DFT results

Formula  Symmetry  System  Method  EA [eV]
lithium metagallate(110)  I-42d, #122  film 4.7 angstroms in thickness  DFT (PBEsol)  3.4